Calculated properties

Q: What does DFT-PBEsol give for monoclinic Hf0.5Zr0.5O2 (P21/c) (stress-free, one quasi-random Hf16Zr16O64 cell)?
A: The calculated band gap is 3.7 eV.

Q: What does r2SCAN+rVV10 give for P42/nmc tetragonal Hf0.5Zr0.5O2, Sr on 3.12% of cation sites, compensating O vacancies on 1.56% of O sites (clamped to the polar phase's (001) plane at +1% biaxial strain, in its own lowest orientation, one quasi-random Zr16Hf15SrO63 cell) (remark: not checked against measurements; the tetragonal cell is distorted, and is tetragonal only on average)?
A: The calculated band gap (counting any defect levels) is 4.4 eV.

Task: estimate the r2SCAN+rVV10 result for w-AlN with a 180° domain wall on (10-10) (the zigzag inversion boundary IDB*, at -4% biaxial strain across the polar axis) (remark: not checked against measurements; small changes of the gap are unreliable).
Answer: calculated band gap (of a single domain, on the supercell's k-mesh) 5.3 eV, calculated band gap (with the walls, on the supercell's k-mesh) 5.3 eV, valence band edge relative to a single domain's -0.02 eV and conduction band edge relative to a single domain's -0.03 eV

Q: What does DFT-PBEsol give for Ga-doped layered hexagonal AlN (33.3% of cation sites, layers held flat) (stress-free, one quasi-random Al32Ga16N48 cell) (remark: the same calculation in HSE06 missed its lab check)?
A: The calculated band gap (counting any defect levels) is 2.5 eV.

Task: estimate the DFT-PBEsol result for La,Nb co-doped antipolar orthorhombic Pbca Hf0.5Zr0.5O2 with 12.5% La and 12.5% Nb on the cation sites (stress-free, one quasi-random Hf12Zr12La4Nb4O64 cell) (remark: not checked against measurements).
Answer: calculated band gap (counting any defect levels) 2.7 eV

Q: What does DFT (LDA) give for P21/c ZrO2 co-doped with 3.12% Ga on the cation sublattice and 1.56% F on the anion sublattice (stress-free, one quasi-random Zr31GaO63F cell) (remark: not checked against measurements)?
A: The calculated band gap (counting any defect levels) is 3.6 eV.

Task: estimate the DFT-r2SCAN result for tetragonal (P42/nmc) ZrO2 co-doped with La on 6.25% and Ge on 3.12% of the cation sites, with compensating vacancies on 1.56% of the O sites (stress-free, one quasi-random Zr29La2GeO63 cell) (remark: not checked against measurements).
Answer: calculated band gap (counting any defect levels) 4.4 eV

Task: estimate the DFT (LDA) result for rs-AlN with 16.7 cation% Zn and 16.7 cation% Ti (stress-free, one quasi-random Al32Zn8Ti8N48 cell) (remark: the same calculation in HSE06 missed its lab check).
Answer: calculated band gap (counting any defect levels) 0.7 eV